We ran DFT-PBEsol on Fe1 Nb1 O6 Sn2 in P4/mmm, tetragonal (remark: doubtful) and found that its net magnetic moment is 0.27 μB per atom.